Y$_3$CuGa$_2$Al$_3$ (P-62m, hexagonal), (10-10) face, 12.0 Å film by r2SCAN+rVV10 → mean density of states in a window of roughly ±0.2 eV centred on E$_F$ 0.419 states/eV per atom
LaYIrGa, (010) slab, about 10 Å thick (on the ordered crystal's own axes), with In for the outermost Ga by r2SCAN → mean density of states in a window of roughly ±0.2 eV centred on E$_F$ 0.771 states/eV per atom
Cs$_2$TlMnCl$_6$ (Fm-3m, cubic), (110) face, 11.2 Å film by LDA → mean density of states in a window of roughly ±0.2 eV centred on E$_F$ 0.207 states/eV per atom, electron spin polarization in an energy window around E$_F$ 100 %, largest atomic spin magnetic moment 4.324 μ_B
BaRuP (P4/nmm, tetragonal), (101) face, 14.9 Å film by PBEsol → mean density of states in a window of roughly ±0.2 eV centred on E$_F$ 0.685 states/eV per atom
Pt$_3$Cu$_4$ (I4/mmm, tetragonal), (001) face, 12.1 Å film by r2SCAN+SOC → mean density of states in a window of roughly ±0.2 eV centred on E$_F$ 0.642 states/eV per atom
Pt$_6$Ge$_3$Si (Amm2, orthorhombic), (010) face, 7.0 Å film by HSE03 → mean density of states in a window of roughly ±0.2 eV centred on E$_F$ 0.415 states/eV per atom
YZr$_5$In$_6$ (Immm, orthorhombic), (001) face, 13.4 Å film by r2SCAN+D3(BJ)-ATM → mean density of states in a window of roughly ±0.2 eV centred on E$_F$ 0.808 states/eV per atom
Ni$_2$AuCu (I-4m2, tetragonal), (100) face, 7.3 Å film by BEEF-vdW → mean density of states in a window of roughly ±0.2 eV centred on E$_F$ 1.210 states/eV per atom, electron spin polarization in an energy window around E$_F$ -68.48 %, largest atomic spin magnetic moment 0.576 μ_B
VNiGe (P2$_1$/m, monoclinic), (100) face, 10.9 Å film by r2SCAN+rVV10 → mean density of states in a window of roughly ±0.2 eV centred on E$_F$ 0.714 states/eV per atom
Heusler TiPd2Sn (Fm-3m), (110) surface, 9.0 Å film by PBEsol → mean density of states in a window of roughly ±0.2 eV centred on E$_F$ 0.902 states/eV per atom
SrCuZnGe2 (P4/nmm), (100) surface, 8.6 Å film by HSE03 (remark: doubtful) → mean density of states in a window of roughly ±0.2 eV centred on E$_F$ 0.399 states/eV per atom
Nb3MoRu2, (010) film, about 13 Å thick ({110} on the underlying cubic axes), with Ir for the outermost Ru by r2SCAN → mean density of states in a window of roughly ±0.2 eV centred on E$_F$ 0.539 states/eV per atom
BaPd$_4$B (Pnma, orthorhombic), (001) face, 17.9 Å film by r2SCAN+SOC → mean density of states in a window of roughly ±0.2 eV centred on E$_F$ 0.273 states/eV per atom
Y$_2$Pt$_2$Bi (P4/mbm, tetragonal), (100) face, 3.9 Å film by r2SCAN+SOC → mean density of states in a window of roughly ±0.2 eV centred on E$_F$ 0.283 states/eV per atom
V3Al (Cmmm) by rMS-RPBEl → mean density of states in a window of roughly ±0.2 eV centred on E$_F$ 1.221 states/eV per atom, mean Fermi speed 2.706 10⁵ m/s
ScCoC$_2$, (100) slab, about 12 Å thick by GAM → mean density of states in a window of roughly ±0.2 eV centred on E$_F$ 0.284 states/eV per atom